DFT results

As2SSe2 (R-3m), -2.25% biaxial (0001) strain at constant perpendicular cell length
functional: r2SCAN+D3(BJ)
energy relative to the unstrained cell: 11.95 meV/atom
mean in-plane stress, positive in tension: -3.984 GPa

wurtz-stannite CZSiS, (001) plane strained biaxially by +1.5%
functional: PBEsol
energy relative to the unstrained cell: 4.197 meV/atom
mean in-plane stress, positive in tension: 2.512 GPa